baddeleyite (ZrO2), (Ga_Zr + Ta_Zr) complex, charge -1, spin 1/2, about C1 symmetry, nucleus: Zr with 7 O at 2.06 to 2.33 Å, 3.27 Å from the atom with the most spin / r2SCAN on HSE06 geometries (remark: not checked against measurements) / C_Q(⁹¹Zr) 19.5 MHz
ZrHfO4 in No. 7, (Si_Hf + V_O) complex, polar orthorhombic phase, Hf and Zr in alternate (001) planes, charge -1, spin 1/2, on the O site with 2 Hf and 1 Zr at a mean 2.11 Å, about C1 symmetry, nucleus: Zr with 7 O at 2.09 to 2.29 Å, 3.12 Å from the atom with the most spin / HSE06 / C_Q(⁹¹Zr) 18.5 MHz / electric field gradient asymmetry parameter 0.73 / spin density integrated over the atom's Voronoi cell 0.088 electrons / s-projected spin magnetization within the atom's PAW sphere 0.006 electrons / local p-channel spin population (PAW-sphere projection) 0.001 electrons / N_d↑ − N_d↓ in the atom's PAW sphere 0.057 electrons